Simulation summary

| Formula | System | Functional | Remark | Result |
|---|---|---|---|---|
| O-covered Mo(110) (0.50 ML, threefold sites, 2×1) | surface Mo atom (bonded to 2 O and 10 Mo, and to C of the adsorbate; 1.1 Å below the adsorbate-free surface's top heavy atom) beside the adsorbed product of the step InMe3 → InMe2* + Me*, adsorbate coverage of 0.89 per nm² | r2SCAN on r2SCAN+rVV10 geometries | the product may have lower forms | Bader charge of Mo (ground state) 0.70 e; Bader charge of Mo (with the core hole, counting its charge) 0.24 e |
| bare θ-TaN(0001), ending in Ta | Mo atom (in ClMo; bonded to Cl, and to 3 Ta of the surface) of reacted MoO2Cl2 (split into ClMo (on Ta), 2 × O (on Ta) and Cl (on Ta)), adsorbate coverage of 1.12 per nm² | r2SCAN on r2SCAN+rVV10 geometries | the surface is metastable, as it has a lower form; other products may be lower | Bader charge of Mo (ground state) -0.03 e; Bader charge of Mo (with the core hole, counting its charge) -0.29 e; adsorbate's gain of Bader electrons with the core hole (which overstates the charge transfer) 1.21 |